DD-r²SCAN gives Al on Si's site next to a vacancy of C in 4H-SiC in P63mc (in its lowest form at each charge) (remark: not checked against measurements) a lowest eigenvalue of the elastic dipole tensor in charge state +1, with the Fermi level at the VBM (positive for lattice expansion) of -0.9 eV, a middle principal elastic dipole moment at charge +1, Fermi level at VBM (sign convention: positive expands the crystal) of 5.0 eV and a maximum eigenvalue of the elastic dipole tensor Pij for q = +1 and EF = E_VBM (positive = expansive) of 5.0 eV.